- La2RuRh3Sb4 (space group P-4m2): r2SCAN Ru quadrupolar coupling magnitude 75.0 MHz, highest zero-field quadrupole resonance frequency of the Ru nuclei 22.5 MHz